PBE+D3(BJ) gives SbScSeTe2 [R3m] a V/N of 27.7 Å^3/atom.

PBEsol predicts that the (0 0 1) surface of B27 titanium monosilicide (slab thickness = 9.9 Å) has a surface energy σ of 2.70 J/m².